Simulation summary

We ran a mean-field microkinetic model on RPBE//rev-vdW-DF2 (worse than guessing on published processes) on thermal ALD of CoSi2 on Si-terminated CoSi2(111) from Co(acac)3, then SiH4, then H2 (doses: 10 Pa for 2 s then 100 Pa for 10 s then 100 Pa for 10 s, with 5 s purges, acac: acetylacetonate) (remark: this model missed its lab check; growth from the precursor alone may be false; the model has no sink for the precursor's carbon, so any that stays limits growth; no growth of CoSi2; that may be false, as this functional puts deposition too far uphill) and found that its net Co growth per cycle (200 °C) is 0.00 atoms/nm², its net Si growth per cycle (200 °C) is 0.00 atoms/nm², its net Co growth per cycle (300 °C) is 0.00 atoms/nm², its net Si growth per cycle (300 °C) is 0.00 atoms/nm², its net Co growth per cycle (400 °C) is 0.00 atoms/nm² and its net Si growth per cycle (400 °C) is 0.00 atoms/nm².
When thermal ALD of CoSi on the cobalt/silicon-terminated (100) face of CoSi with Co(acac)3 in the first half-cycle and SiH4 in the second (doses: 10 Pa for 2 s then 100 Pa for 10 s, with 5 s purges, acac: acetylacetonate) is calculated with a mean-field microkinetic model on optB88-vdW//rev-vdW-DF2 (worse than guessing on published processes) (remark: this model missed its lab check; the model has no sink for the precursor's carbon, so any that stays limits growth; no growth of CoSi, with solid SiC favoured; that may be false, as this functional puts deposition too far uphill), the net Co growth per cycle (400 °C) is 0.0065 atoms/nm² and the net Si growth per cycle (400 °C) is 0.013 atoms/nm².